Calculated properties

formula; case; method; remark; rotational and vibrational kinetic energy of the SiCl2 ejected from the front (as it comes clear) [eV]
initially adsorbate-free p(2×2) asymmetric-dimer Si(100) slab with Cl added at an areal density of 10.2 nm⁻²; one impact of a neutral 35 eV Ar atom, impinging along the normal, aimed 0.1 Å from the highest Si, with the line 1.85 Å from an Cl atom 1.0 Å over the top and 0.10 Å from an Si atom in the top level, surface at 0 K; r2SCAN molecular dynamics; "not checked against measurements; one trajectory, not a mean"; 0.61